Computed values

| Formula | Symmetry | Functional | Crystal density [g/cm³] | Energy relative to the most stable decomposition products [meV per atom] | DOS at E$_F$ [per eV per atom] |
|---|---|---|---|---|---|
| tetragonal Pd$_2$PtTa | I4/mmm, #139 | DFT (LDA) | 16.56 | 23 | 0.38 |